At the RPBE on r2SCAN+rVV10 geometries level, single Fe atom on Se-deficient freestanding monolayer 1T-PtSe2, one Se atom removed from the top surface (remark: the same calculation in r2SCAN+rVV10 missed its lab check) shows an adsorption energy at the most stable site, relative to the isolated atom (positive = bound) of 3.46 eV and an energy of the lowest-energy site referenced to the adatom on the pristine sheet of -1.83 eV. At the r2SCAN level, tungsten (No. 229) (stretched along [111] with all other stress components relaxed to a constant 8 GPa hydrostatic pressure, stress and strain in excess of their hydrostatic values) shows a deformation enthalpy at 1% elongation of 2.0 meV atom⁻¹, a deformation enthalpy at 2.5% elongation of 12.2 meV atom⁻¹, a deformation enthalpy at 5% elongation of 44.3 meV atom⁻¹, a deformation enthalpy at 7.5% elongation of 92.7 meV atom⁻¹, a deformation enthalpy at 10% elongation of 153.0 meV atom⁻¹ and a deformation enthalpy at 12.5% elongation of 222.4 meV atom⁻¹. At the r2SCAN ΔSCF on r2SCAN+rVV10 geometries level, a C atom (in C6H16HfN2; bonded to 3 H and N; one of 2 alike) of the adsorbed product of the step O-H* + O-Hf(NEtMe)3* → (O)2Hf(NEtMe)2* + HNEtMe (earlier: Hf(NEtMe)4 binds at O-H and loses NEtMe as HNEtMe) on a-SiO2 functionalized with OH at 4.1 groups/nm² (coverage = 0.69/nm2) (remark: its lab check passed, but had no case like this; one small patch, and a learned potential made the glass; the surface is metastable, as it has a lower form; the product may have lower forms) shows a C 1s binding energy (referenced to the vacuum level of the adsorbate-free surface, calibrated to one measured line) of 290.95 eV. According to r2SCAN + transition-state theory with a kT/h prefactor, a regular O atom near the interface of amorphous Al2O3 on amorphous InGa3Zn2O8 (1.6 Å into the amorphous InGa3Zn2O8 from interface 2, total charge +1, reaction: O-H → H on another O, sought towards the channel's middle) (remark: one path at one site in one model; not checked against measurements) has a base-10 logarithm of the zero-point-corrected forward rate in s⁻¹ at 125 °C of 7.3 and a base-10 logarithm of the zero-point-corrected forward rate in s⁻¹ at 400 °C of 9.8. According to r2SCAN, interstitial fluorine (F_i) diffusion in silicon (path: the lowest for long-range travel, charge -1) (remark: this method missed its lab check) has an Em(ΔV/V0 = -1.5%, hydrostatic strain) of 0.615 eV, an Em(ΔV/V0 = +1.5%, hydrostatic strain) of 0.605 eV, a diffusion barrier with -2% equibiaxial strain applied in the (001) plane (most favourable orientation) of 0.607 eV, a diffusion barrier with +2% equibiaxial strain applied in the (001) plane (most favourable orientation) of 0.589 eV, a migration energy at -1% strain under uniaxial stress along [110], most favorable orientation of 0.574 eV and a migration energy at +1% strain under uniaxial stress along [110], most favorable orientation of 0.569 eV. At the rev-vdW-DF2 level, the reaction OH* → H* + O* on Rh(111) precovered with 6.0 CH3C per nm² (1.01 nm² cell) (remark: not checked against measurements) shows a ΔE of reaction with adsorbates at infinite separation of -0.20 eV. According to PW6B95-D3(BJ)//ωB97X-D3(BJ), a gas-phase ligand-exchange intermediate (reactants HfI4 + Al(CH3)2Cl, products HfClI3 + Al(CH3)2I) (on the singlet surface, new bonds made with the old ones still present) (remark: not checked against measurements) has an enthalpy change from the free reactants at 298 K of -79.7 kJ mol⁻¹. According to PBEsol ΔSCF on r2SCAN+rVV10 geometries, a C atom (bonded to 2 H, C and I) of gaseous iodoethane (EtI) (isolated molecule) has a C 1s binding energy (referenced to the vacuum level, calibrated to one measured line) of 291.66 eV and a C 1s core-level shift with respect to C bound to 4 H atoms in gaseous CH4 of 0.82 eV. At the r2SCAN level, an O atom (bonded to 1 Ga and 3 Zn; 2.97 Å from the defect) at an O vacancy (charge +2; the missing O was bonded to 1 In and 3 Zn; nearest metals Zn at 2.0 Å, Zn at 2.0 Å, Zn at 2.3 Å, In at 2.4 Å and In at 3.3 Å) in amorphous In-Ga-Zn oxide (In:Ga:Zn = 1:1:2) (remark: such values missed their lab check; a learned potential made the glass; includes a lasting rearrangement of the glass) shows a ¹⁷O C_Q of -2.87 MHz and an EFG tensor asymmetry of 0.75. At the HSE06 on r2SCAN geometries level, an O atom (bonded to 3 Ga; to 2 Ga and 1 Zn without the defect; 2.39 Å from the defect) at an O vacancy holding two H (charge 0; as two H on metals; the missing O was bonded to 1 Ga and 3 Zn; nearest metals Ga at 1.8 Å, Zn at 2.0 Å, Zn at 2.2 Å, Zn at 2.2 Å and Ga at 3.0 Å) in amorphous indium gallium zinc oxide with an atomic ratio of In:Ga:Zn = 1:3:2 (remark: such values missed their lab check; a learned potential made the glass) shows a ¹⁷O C_Q of 5.81 MHz. At the PBEsol ΔSCF on r2SCAN+rVV10 geometries level, a C atom (in C5H15N2Si; bonded to 3 H and Si) of the adsorbed product of the step N-H* + SiMe2(NMe2)2 → N-SiMe(NMe2)2* + CH4 on β-Si3N4(0001) slab terminated by 6.0 NH2 and 6.0 NH per square nanometer of surface (coverage = 0.67/nm2) (remark: its lab check passed, but had no case like this; the product may have lower forms) shows a C 1s binding energy (referenced to the vacuum level of the adsorbate-free surface, calibrated to one measured line) of 288.25 eV. At the transition-state theory on r2SCAN+rVV10 level, bis(ethylcyclopentadienyl)ruthenium adsorbed on a full inhibitor layer of acetic acid (bound by AcOH + OH* → C2H3O2* + H2O; 5.6 per nm²) on Cu2O(100) with 5.6 bridging OH/nm² (model of native copper oxide) (surface cell area 1.43 nm²) (remark: not checked against measurements; with estimated vibrations) shows a log10 of the molecular desorption rate constant in s⁻¹ at 150 °C of 11.9. At the r2SCAN level, interstitial Cl in amorphous In-Zn oxide (In:Zn = 2:1) (at a site where it rests at charge -1 as a chloride ion, with Cl bonded to Zn at 2.38 Å, Zn at 2.39 Å, In at 2.67 Å, Fermi level at the conduction band minimum, against ½Cl2) (remark: a learned potential made the glass; not checked against measurements; one site in one model; includes a lasting rearrangement of the glass) shows a defect formation energy E^f[X^q] for q = -1 of -0.28 eV. At the ωB97M-V/C-PCM//B3LYP-D4 level, the aqueous cleavage of the Si-Si bond of SiH(OH)-SiH2 in the ring SiH(OH)(SiH2)4 (a cluster model of amorphous silicon) by F⁻ (3 further explicit waters, etchant at 1 mol/L, associative path) (remark: this method missed its lab check) shows an effective activation Gibbs energy at 25 °C (maximum rise above the lowest preceding minimum, reactants included) of 31.5 kJ mol⁻¹ and a decadic logarithm of the Eyring–Polanyi rate per bond in s⁻¹ at 25 °C with etchant at 1 mol dm⁻³ of 7.3. At the ωB97M-V//ωB97X-D3(BJ) level, gaseous MnO2F (name: fluorodioxomanganese) (remark: not checked against measurements; unsure, as CCSD(T) disagrees; the double hybrid and the other functionals disagree; a ground state's spin is unsure) shows an adiabatic electron affinity Eea of 3.48 eV. According to PBEsol on rescaled r2SCAN geometries, an unsupported (110) film with a thickness of 0.76 nm, made of copper (No. 225) (6-atomic-layer slab, ordered F adsorption on the top side at a coverage of 5.5 × 10¹⁴ atoms/cm², conduction along [001] at 300 K) (remark: not checked against measurements) has a ballistic conductance divided by width (Gb/W) of 8.31 G₀/nm, a specific ballistic conductance Gb/A of 0.852 ×10¹⁵ S/m², a ballistic conductance per area normalized to the bulk value of 0.762, a relative conductivity σ/σ_bulk (constant-τ approximation, same τ for both) of 0.549 and a ballistic conductance normalised by that of the bare film for the same transport direction of 0.804. According to RPBE//r2SCAN+rVV10, the reaction Al* + 3 F* + 3 Zn(C2H5)2(g) → Al vacancy + Al(C2H5)3(g) + 3 ZnF(C2H5)(g) at a top Al atom (originally bonded to 2 O and 2 F) on F-covered amorphous Al2O3 (7.2 F atoms/nm²) (1.11 nm² supercell) (remark: r2SCAN+rVV10 missed its lab check on which materials etch; one patch of a glass that a learned potential made; the surface is metastable, as it has a lower form) has an overall energy of reaction per atom etched of 3.90 eV. According to DD-PBE0 on HSE06 geometries, the point defect B_i in 4H-silicon carbide (No. 186) (4H polytype, charge +2, spin 1/2, about C3v symmetry, nucleus: Si with 4 C at 1.87 to 2.02 Å, 3.67 Å from the atom with the most spin, mean of 3 alike) (remark: the isotropic part lacks core polarization) has an isotropic hyperfine constant a(²⁹Si) of -22.7 MHz and a ²⁹Si dipolar hyperfine coupling T (A∥ = a_iso + 2T) of -2.47 MHz. According to HSE06 on r2SCAN geometries, an In atom (neighbours O at 2.12, 2.16, 2.21, 2.23, 2.28 and 2.28 Å; nearest metal Zn at 3.05 Å; 3.59 Å from the defect) at an O vacancy (charge +1; the missing O was bonded to 2 In and 1 Zn; nearest metals Zn at 1.8 Å, In at 2.2 Å, In at 2.3 Å, Zn at 3.2 Å and Zn at 3.3 Å) in indium zinc oxide (amorphous, 1 In per 3 Zn) (remark: not checked against measurements; a learned potential made the glass; it may ionize in a larger cell; this method's Ga and In couplings were 30 to 70% too small in two measured radicals; the isotropic part lacks core polarization; this form is never the stable one in HSE06) has an isotropic hyperfine parameter a for In-115 of 55.4 MHz, a smallest-magnitude principal value of the ¹¹⁵In hyperfine tensor of 54.6 MHz, a ¹¹⁵In HFCC (intermediate-magnitude principal component) of 54.8 MHz and a principal ¹¹⁵In hyperfine coupling constant of greatest magnitude of 56.7 MHz. At the ωB97M(2)//PBE0-D3(BJ) level, the gas-phase reaction Hf(nBu)(NMe2)3 → Hf(NMe2)3 + nBu (remark: not checked against measurements) shows a BDE_298 of 322.6 kJ mol⁻¹. At the HSE06 on r2SCAN geometries level, 1/2[1-10](111) slip in aluminum nitride (No. 216) (cut between bilayers, i.e. shuffle set) (remark: not checked against measurements) shows an unstable stacking fault energy γ_usf with relaxation only normal to the slip plane of 2678 mJ/m². According to CCSD(T)//ωB97X-D3(BJ), the reaction ZnH(OH)(g) + e⁻ → ZnH⁺(g) + OH(g) + 2e⁻ (remark: not checked against measurements) has an Eth (thermochemical, 0 K) of 12.30 eV. At the r2SCAN-D4//ωB97X-D3(BJ) level, a gas-phase ligand-exchange intermediate (reactants GaF3 + Al(CH3)2Cl, products GaClF2 + Al(CH3)2F) (on the singlet surface, new bonds made with the old ones still present) (remark: not checked against measurements) shows an enthalpy change from the free reactants at 298 K of -193.9 kJ mol⁻¹. According to HSE06, a stack of monoclinic HfO2(010) between W(110) electrodes with 5.6 more O per nm² (interface number 1) (remark: one small model of the interface; this method failed its lab check) has a metal/oxide electron barrier height of 1.46 eV. According to collision-limit rate theory on r2SCAN-D4//ωB97X-D3(BJ), the gas-phase ligand-exchange reaction In(CH3)3 + Al(CH3)2Cl → In(CH3)2Cl + Al(CH3)3 (remark: not checked against measurements; no saddle was found, and the real rate may be far lower) has a decadic logarithm of an upper limit on the reaction rate constant in cm³ per molecule per second at 100 °C in the high-pressure limit of -11.2, a decadic logarithm of an upper limit on the reaction rate constant in cm³ per molecule per second at 200 °C in the high-pressure limit of -10.9, a decadic logarithm of an upper limit on the reaction rate constant in cm³ per molecule per second at 300 °C in the high-pressure limit of -10.7 and a decadic logarithm of an upper limit on the reaction rate constant in cm³ per molecule per second at 400 °C in the high-pressure limit of -10.6. According to ωB97M-V with measured sublimation enthalpies and rev-vdW-DF2's formation energy of the solid, the reaction Ni(tmeda)Cl2(g) + Si2H6(g) → NiSi(s) + tmeda(g) + SiCl2(g) + 3 H2(g) (tmeda: tetramethylethylenediamine) (remark: this method missed its lab check) has a ΔH(298 K) of reaction of -0.35 eV. At the HSE06 on r2SCAN geometries level, an O atom (bonded to 1 In, 1 Ga and 2 Zn; 3.14 Å from the defect) at interstitial H (charge -1; as H on metal; nearest metals Zn at 1.6 Å, Ga at 2.6 Å, Ga at 2.7 Å, Ga at 3.1 Å and Ga at 3.1 Å) in amorphous indium gallium zinc oxide with an atomic ratio of In:Ga:Zn = 2:3:1 (remark: such values missed their lab check; a learned potential made the glass; usually not the lowest form at this charge) shows a ¹⁷O C_Q of 2.79 MHz. According to r2SCAN, an O atom (bonded to 2 In and 1 Ga; to 3 In and 1 Ga without the defect; 1.66 Å from the defect) at an O vacancy (charge +2; the missing O was bonded to 2 In and 1 Ga; nearest metals Ga at 1.8 Å, In at 2.5 Å, In at 2.6 Å, In at 2.9 Å and In at 3.4 Å) in indium gallium oxide (amorphous, 2 In per 1 Ga) (remark: not checked against measurements; a learned potential made the glass; includes a lasting rearrangement of the glass; without the cell's charged background, about 0.2 eV higher per unit of positive charge; with the core hole its sign may differ) has an initial-state O 1s core-level binding energy shift relative to the O average in the defect-free film of 0.18 eV and an initial-state O 1s core-level binding energy shift relative to the same atom in the defect-free structure of 0.32 eV. At the r2SCAN level, B at the Σ11 (113)[1-10] symmetric tilt grain boundary of fcc Ir (area per solute atom of 0.86 nm²) (remark: this method missed its lab check) shows an energy change on moving the solute from an interstitial site in bulk Ir to the most stable segregation site of -1.12 eV. At the HSE06 (partly with r2SCAN force constants) + T-matrix and Boltzmann transport level, the point defect Zn_Be in bromellite (beryllium oxide) (direction-averaged, at a neutral defect density of 1e20 cm^-3) (remark: the same calculation in r2SCAN missed its lab check) shows a reduction in lattice thermal conductivity at 300 K of 53 % and an excess thermal resistivity at 300 K of 2.9 m K/kW. According to PBE0-D3(BJ), the gas-phase reaction TaCl4 → TaCl3 + Cl has a d(Ta-Cl) to the leaving ligand in the reactant of 2.266 Å, an overall Wiberg-Mayer bond order between the leaving ligand and the rest of the complex of 1.06, a relaxed force constant of the breaking bond of 278 N/m, a Bader fragment charge of the leaving ligand before dissociation of -0.56 e and an electronic bond dissociation energy without fragment relaxation of 496 kJ mol⁻¹. At the harmonic transition-state theory on r2SCAN+rVV10//rev-vdW-DF2 level, the MoSi2(10-11) surface reaction COOH* → CO2* + H* (hexagonal crystal structure, Si-terminated slab) (remark: the same calculation in rev-vdW-DF2 missed its lab check on barriers; the surface itself rearranges) shows a log10(kf/s⁻¹) at 200 °C of 3.8, a log10(kf/s⁻¹) at 300 °C of 5.4 and a log10(kf/s⁻¹) at 400 °C of 6.6.